| formula | space group | system | functional | remark | result |
|---|---|---|---|---|---|
| BeZnSe2 | Pmc21 | (010) surface, 6.6 Å film | HSE06 | - | surface energy 0.40 J/m² |
| L21 SnNi<sub>2</sub>Nb | - | - | r²SCAN+rVV10 | - | density of states within about 0.2 eV of the Fermi level 0.506 states/eV per atom; mean Fermi velocity 4.205 10⁵ m/s |
| AlMg<sub>3</sub>Sr<sub>4</sub> | P4/mmm, tetragonal | neutral antisite magnesium on the strontium sublattice (8-fold site), 32-atom simulation cell, with respect to the elemental phases | HSE06 | doubtful: it includes the strain energy of another functional's geometry | defect formation energy 0.42 eV |
| Al<sub>3</sub>La<sub>9</sub>O<sub>2</sub> | P-3m1, trigonal | fluorine replacing oxygen, 1-in-4 replacement | optPBE-vdW | - | density of states within about 0.4 eV of the Fermi level 1.016 states/eV per atom |